{"compound": "Ba2ZrNbO6", "space_group": "Fm-3m", "system": "external pressure of 2 GPa", "method": "optB88-vdW", "density of states within about 0.2 eV of the Fermi level [states/eV per atom]": 0.220}
{"compound": "KSrRhH6", "space_group": "F-43m", "system": "+3% biaxial strain in the (110) plane", "method": "r2SCAN+D3(BJ)-ATM", "lowest optical phonon at the zone centre (negative if imaginary) [cm⁻¹]": 109.1, "mean electronic relative permittivity": 3.361, "long-wavelength refractive index (mean over directions)": 1.833}
{"compound": "CaO2", "space_group": "Cmcm", "method": "r2SCAN meta-GGA", "lowest optical phonon at the zone centre (negative if imaginary) [cm⁻¹]": -31.46}
{"compound": "tellurantimony (Sb2Te3)", "method": "r2SCAN0+SOC", "computed band gap [eV]": 0.51, "experiment": "band gap = 0.3 eV (300 K)"}